Calculated properties

We ran r2SCAN ΔSCF on r2SCAN+rVV10 geometries on an O atom (in C8H20N2OTa; bonded to H and Ta, and to Hf of the surface) of the adsorbed product of the step O-Ta(NtBu)(NEt2)2* + H2O → O-Ta(NtBu)(NEt2)(OH)* + HNEt2 (earlier: Ta(NtBu)(NEt2)3 binds at O-H and loses NEt2 as HNEt2) on surface-hydroxylated m-HfO2(-111) (2.3 OH_t and 2.3 OH_br per nm²) (0.76 nm⁻² coverage) (remark: not checked against measurements; the product may have lower forms) and found that its oxygen 1s core-electron binding energy shift (ΔCEBE) from O bonded to 2 H in gaseous H2O is -2.72 eV, its O 1s initial-state shift vs. O bound to 2 H in H2O(g) is 0.64 eV and its final-state contribution to the O 1s core-level shift relative to O bonded to 2 H in gas-phase H2O is -3.36 eV.
We ran LAK ΔSCF on r2SCAN geometries on an O atom (neighbours Zn at 2.00 Å (which has 4 O), In at 2.07 Å (4 O), Zn at 2.13 Å (4 O), In at 2.20 Å (4 O); 3.01 Å from the defect) at an O vacancy holding two H (charge 0; as two H on metals; the missing O was bonded to 4 In; nearest metals In at 2.2 Å, In at 2.3 Å, In at 2.4 Å, In at 2.8 Å and Zn at 3.0 Å) in amorphous In-Ga-Zn-O (In:Ga:Zn = 2:1:3) (remark: not checked against measurements; a learned potential made the glass) and found that its O 1s chemical shift in binding energy, referenced to the average of all O sites in the defect-free film is 0.08 eV.
When an O atom (bonded to C, and to Zr of the surface; O-C 1.19 Å, O-surface Zr 2.37 Å) of intact adsorbed CoCp(CO)2 on bare monoclinic ZrO2(-111) (coverage 0.75 per nm²) is calculated with r2SCAN ΔSCF on r2SCAN+rVV10 geometries (remark: not checked against measurements; less sure, as electrons probably drifted into a level that the hole pulls down), the core-level O 1s binding-energy shift (relative to O bonded to C in gaseous CoCp(CO)2) is -1.00 eV and the final-state (screening) part of the O 1s shift (relative to O bonded to C in gaseous CoCp(CO)2) is -1.42 eV.
When the O self-interstitial paired with an Y-on-La substitution in hexagonal La2O3 [P-3m1] (charge +2, on the O site with 4 La at 2.37 to 2.45 Å, atom: O with 1 O at 1.47 Å, 1 Y at 2.33 Å and 3 La at 2.48 to 3.21 Å, part of the defect) is calculated with r2SCAN ΔSCF (remark: such values missed their lab check), the O 1s BE shift referenced to the mean over O sites in the pristine host is 3.15 eV, the initial-state term of ΔEB(O 1s) (reference: mean over O sites in the perfect lattice) is 2.70 eV and the final-state contribution to the O 1s core-level shift relative to the average over O sites in the perfect crystal is 0.45 eV.